Calculated properties

compound, space group, system, method, remark, result
InAu2La3Mg3, "P-62m, hexagonal", -, MS-B86bl, doubtful: it includes the strain energy of another functional's geometry, energy of formation -0.60 eV/atom
GaAg2AuLa4 (11-20) surface, "R-3m, rhombohedral", thickness t = 7.9 Å, DFT-PBEsol, -, density of states within about 0.2 eV of the Fermi level 1.040 states/eV per atom
Bi2FeAlO6, R-3, "neutral Bi vacancy, 40-atom cell", DFT-r2SCAN, not the ground state, mean outward shift of the defect site's first shell of neighbours 0.206 Å; largest shift of a host atom 0.262 Å
SnAuAgS2Te, "Cc, monoclinic", -, DFT-PBEsol, -, mean electron mass 0.48 m_e
Al2InIr3, "P4/mmm, tetragonal", "neutral antisite iridium on the aluminum sublattice, 24 atoms/cell", r²SCAN+SOC, -, density of states within about 0.4 eV of the Fermi level 0.339 states/eV per atom
MgBe2S3, Cc, "(010) surface, 16.4 Å film", DFT-PBEsol, -, surface energy 0.65 J/m2
RhTeS2, R-3m, -, DFT-r2SCAN, -, density of states within about 0.2 eV of the Fermi level 0.288 states/eV per atom; mean Fermi velocity 6.323 10⁵ m/s
In3Ga2Al2As7, I-4m2, "neutral As vacancy (next to 2 Al and 2 In), 28-atom cell, from the pure elements", DFT-PBEsol, -, defect formation energy 2.76 eV
PtHfGe, "P-62m, hexagonal", -, PET-OMat-S (machine-learned potential), doubtful: the cell is unstable against strain in DFT, elastic constant C44 75.45 GPa; Poisson's ratio (Hill average) 0.400; longitudinal speed of sound in a polycrystal 3.844 km/s; transverse speed of sound in a polycrystal 1.571 km/s; elastic Debye temperature 205.0 K
CsF2, "I4/mmm, tetragonal", -, vdW-DF3-opt1, doubtful: it includes the strain energy of another functional's geometry, energy of formation -1.97 eV/atom
Ir3Zn, Imm2, "(100) surface, 8.2 Å film", PET-OMat-S (machine-learned potential), -, surface energy 2.38 J/m2
In6Te2Se3S, "P3m1, trigonal", "substitutional tin impurity at the indium site (site 6 of 6), sublattice concentration 1/18", rev-vdW-DF2, -, substitution energy 0.82 eV
LiPoO2Br (010) surface, "P21/m, monoclinic", thickness t = 8.2 Å, DFT-r2SCAN, -, electron affinity 3.48 eV
GaCo3Sc2, "P63/mmc, hexagonal", -, SOGGA, -, volume 13.5 Å³/atom
Co9V2Ti, "P4/mmm, tetragonal", "substitutional molybdenum impurity at the vanadium site, sublattice concentration 1/8", DFT-PBEsol, -, substitution energy 0.54 eV
Mo3S5Te, Cm, "sheet, 2 layers", r²SCAN-L, doubtful, electron affinity 3.67 eV
Ba2Nb5O9, P4/mmm, -, DFT-r2SCAN, -, density of states within about 0.4 eV of the Fermi level 0.169 states/eV per atom
GaZnAuTi, "Pmmm, orthorhombic", "neutral antisite zinc on the gallium sublattice, 32 atoms/cell", BEEF-vdW, -, density of states within about 0.4 eV of the Fermi level 0.658 states/eV per atom
MAX-phase GaMo2C, -, "substitutional platinum impurity at the molybdenum site, sublattice concentration 1/16", PET-OMat-S (machine-learned potential), -, substitution energy 1.02 eV
AlHg2KS4, "I222, orthorhombic", "neutral antisite mercury on the aluminum sublattice, vs. pure elements, 32 atoms/cell", DFT (LDA), doubtful: it includes the strain energy of another functional's geometry, defect formation energy 3.77 eV
WVSiC3, "Cm, monoclinic", -, DFT-r2SCAN, -, lattice constant a 5.382 Å; lattice constant b 3.107 Å; lattice constant c 8.257 Å; density 7.188 g/cm³; mean distance to the nearest neighbour 1.932 Å; mean distance from V to its 4 nearest neighbours 1.945 Å
InGa2AlP2As2, Fmm2, -, SevenNet-0 (machine-learned potential), -, shear modulus (Hill average) 29.32 GPa; Young's modulus (Hill average) 76.75 GPa; energy of mixing from Ga3AlP2As2 and In3AlP2As2 in the Fmm2 structure 5.813 meV/atom; Poisson's ratio (Hill average) 0.309; Vickers hardness (empirical estimate) 4.427 GPa; longitudinal speed of sound in a polycrystal 4.921 km/s
Sr2PtCuAl4, Pm, -, DFT-r2SCAN, -, calculated band gap 0.00 eV
Ni2AuCu, I-4m2, "(100) surface, 7.3 Å film", BEEF-vdW, doubtful: it includes the strain energy of another functional's geometry, surface energy 1.51 J/m2